DFT results

Calculations on the 84 O atoms in amorphous indium zinc oxide with an atomic In:Zn ratio of 1:2 (quenched sample no. 1, free of defects) with r2SCAN (remark: such values missed their lab check; a learned potential made the glass) yield a mean size of the quadrupole coupling C_Q of ¹⁷O (over all) of 2.50 MHz, a mean size of the quadrupole coupling C_Q of ¹⁷O (over the 9 bonded to 3 metals) of 3.95 MHz, a mean size of the quadrupole coupling C_Q of ¹⁷O (over the 72 bonded to 4 metals) of 2.32 MHz and a mean size of the quadrupole coupling C_Q of ¹⁷O (over the 3 bonded to 5 metals) of 2.52 MHz.
Calculations on the 96 O atoms in low-density amorphous InGaZnO₄ (5.24 g/cm³) (quenched sample no. 1, free of defects) with HSE06 on r2SCAN geometries (remark: such values missed their lab check; a learned potential made the glass) yield a mean size of the quadrupole coupling C_Q of ¹⁷O (over all) of 4.34 MHz, a mean size of the quadrupole coupling C_Q of ¹⁷O (over the 67 bonded to 3 metals) of 5.02 MHz and a mean size of the quadrupole coupling C_Q of ¹⁷O (over the 29 bonded to 4 metals) of 2.78 MHz.
With r2SCAN with semicore states, we obtain for the 81 O atoms in amorphous indium zinc oxide with an atomic In:Zn ratio of 1:3 (quenched sample no. 4, free of defects) (remark: such values missed their lab check; a learned potential made the glass) a mean size of the quadrupole coupling C_Q of ¹⁷O (over all) of 2.37 MHz, a mean size of the quadrupole coupling C_Q of ¹⁷O (over the 6 bonded to 3 metals) of 3.64 MHz, a mean size of the quadrupole coupling C_Q of ¹⁷O (over the 71 bonded to 4 metals) of 2.29 MHz and a mean size of the quadrupole coupling C_Q of ¹⁷O (over the 4 bonded to 5 metals) of 1.92 MHz.
With r2SCAN, we obtain for the 99 O atoms in amorphous indium gallium zinc oxide with an atomic ratio of In:Ga:Zn = 2:1:1 (quenched sample no. 5, free of defects) (remark: such values missed their lab check; a learned potential made the glass) a mean size of the quadrupole coupling C_Q of ¹⁷O (over all) of 3.79 MHz, a mean size of the quadrupole coupling C_Q of ¹⁷O (over the 56 bonded to 3 metals) of 4.79 MHz and a mean size of the quadrupole coupling C_Q of ¹⁷O (over the 42 bonded to 4 metals) of 2.41 MHz.
With r2SCAN, we obtain for the 96 O atoms in amorphous In-Ga-Zn oxide (In:Ga:Zn = 3:1:2) (defect-free, quenched sample 6) (remark: such values missed their lab check; a learned potential made the glass) a mean size of the quadrupole coupling C_Q of ¹⁷O (over all) of 2.95 MHz, a mean size of the quadrupole coupling C_Q of ¹⁷O (over the 27 bonded to 3 metals) of 4.39 MHz and a mean size of the quadrupole coupling C_Q of ¹⁷O (over the 67 bonded to 4 metals) of 2.39 MHz.
Calculations on the 99 O atoms in amorphous indium gallium zinc oxide with an atomic ratio of In:Ga:Zn = 1:2:1 (quenched sample no. 2, free of defects) with HSE06 on r2SCAN geometries (remark: such values missed their lab check; a learned potential made the glass) yield a mean size of the quadrupole coupling C_Q of ¹⁷O (over all) of 4.36 MHz, a mean size of the quadrupole coupling C_Q of ¹⁷O (over the 64 bonded to 3 metals) of 5.06 MHz and a mean size of the quadrupole coupling C_Q of ¹⁷O (over the 35 bonded to 4 metals) of 3.07 MHz.
Calculations on the 105 O atoms in amorphous indium gallium zinc oxide with an atomic ratio of In:Ga:Zn = 10:1:1 (quenched sample no. 1, free of defects) with r2SCAN (remark: such values missed their lab check; a learned potential made the glass) yield a mean size of the quadrupole coupling C_Q of ¹⁷O (over all) of 3.03 MHz, a mean size of the quadrupole coupling C_Q of ¹⁷O (over the 38 bonded to 3 metals) of 4.49 MHz and a mean size of the quadrupole coupling C_Q of ¹⁷O (over the 67 bonded to 4 metals) of 2.21 MHz.
With r2SCAN with semicore states, we obtain for the 98 O atoms in amorphous indium gallium zinc oxide with an atomic ratio of In:Ga:Zn = 2:2:1 (quenched sample no. 8, free of defects) (remark: such values missed their lab check; a learned potential made the glass) a mean size of the quadrupole coupling C_Q of ¹⁷O (over all) of 4.05 MHz, a mean size of the quadrupole coupling C_Q of ¹⁷O (over the 61 bonded to 3 metals) of 4.94 MHz and a mean size of the quadrupole coupling C_Q of ¹⁷O (over the 37 bonded to 4 metals) of 2.58 MHz.